{"compound": "Ba-Ag-Sn compound Ba3Ag2Sn2", "system": "(001) film, about 8 Å thick (on the ordered crystal's own axes), with In for the outermost Sn", "method": "HSEsol", "calculated band-gap energy [eV]": 0.0}
{"compound": "HfFeB4 (hafnium iron boride)", "space_group": "Cmmm, #65", "system": "(010) facet, 9.0 Å film", "method": "HSE06", "calculated band-gap energy [eV]": 0.0}
{"compound": "VRuIrGa", "space_group": "F-43m", "method": "r2SCAN", "calculated band-gap energy [eV]": 0.0}
{"compound": "Ca2MnI6 (calcium manganese iodide)", "space_group": "R-3, #148", "system": "sheet, 1 layer", "method": "BEEF-vdW", "calculated band-gap energy [eV]": 2.1}
{"compound": "Y6PSe3S2", "space_group": "C2/m", "system": "(010) surface, 17.7 Å film", "method": "HSE06", "calculated band-gap energy [eV]": 0.0}
{"compound": "K5H4F", "space_group": "Immm, #71", "system": "(100) facet, 3.9 Å film", "method": "PBEsol", "calculated band-gap energy [eV]": 2.6}
{"compound": "LaRuIrP2 (lanthanum ruthenium iridium phosphide)", "space_group": "P4/nmm, #129", "system": "(100) facet, 8.4 Å film", "method": "SOGGA", "calculated band-gap energy [eV]": 0.0}
{"compound": "HfIrCoIn", "space_group": "Imm2", "method": "HSE06", "calculated band-gap energy [eV]": 0.0}
{"compound": "ScHf2Rh4Zn", "space_group": "R-3m", "method": "HSE12s", "calculated band-gap energy [eV]": 0.0}
{"compound": "Zr-Zn-In compound Zr2ZnIn", "space_group": "P4/mmm, #123", "system": "(110) facet, 4.3 Å film", "method": "HSE06", "calculated band-gap energy [eV]": 0.0}
{"compound": "Ti4GeC2Bi", "space_group": "P-6m2, #187", "system": "(11-20) facet, 4.7 Å film", "method": "HSE06", "calculated band-gap energy [eV]": 0.0}
{"compound": "YNbAsO", "space_group": "P4/nmm", "system": "(100) surface, 5.9 Å film", "method": "HSE06", "calculated band-gap energy [eV]": 0.0}
{"compound": "V2TiMoO8 (vanadium titanium molybdenum oxide)", "space_group": "Immm, #71", "system": "(010) facet, 9.8 Å film", "method": "HSE06", "calculated band-gap energy [eV]": 0.0}
{"compound": "Sr2BaCa3N2Sb2", "space_group": "Fmmm", "method": "vdW-DF2", "calculated band-gap energy [eV]": 0.2}
{"compound": "Sc3MgO (scandium magnesium oxide)", "space_group": "Pm-3m, #221", "method": "HSE06", "calculated band-gap energy [eV]": 0.0}
{"compound": "Au-Al compound Au5Al", "system": "(10-10) film, about 13 Å thick ({11-20} on the underlying hexagonal axes)", "method": "HSE06", "calculated band-gap energy [eV]": 0.0}